Computed values

[r2SCAN meta-GGA] Ca2InIrO6 in P21/c: Curie Weiss temperature = -65 K